Simulation summary

Calculations on ZnEt2 adsorbed on bare Al(111) (adsorbed as the whole molecule, 0.91 per square nanometre) with r2SCAN+rVV10 (remark: at best metastable, as a reacted form is lower in r2SCAN+rVV10) yield a shortest Zn-Al bond length between adsorbate and surface of 2.58 Å, a maximum adsorption-induced Zn–C bond length change of 0.078 Å and a largest change in C-C bond length on adsorption of -0.011 Å.